When Ti on the Ni site at the Σ11 (113)[1-10] symmetric tilt grain boundary in fluorite NiSi2 (solute on the roomiest Ni site, 0.72 nm² of boundary per solute atom) is calculated with r2SCAN (remark: not checked against measurements), the segregation energy from its most stable form, off the lattice sites beside an empty Ni site, in bulk NiSi2 (negative if bound) is -0.41 eV.